ωB97M-V//ωB97X-D3(BJ) predicts that the gas-phase dissociative ionization e⁻ + SnH3Ph → SnH3 + Ph⁺ + 2 e⁻ (remark: not checked against measurements) has a thermochemical threshold energy at 0 K of 11.38 eV.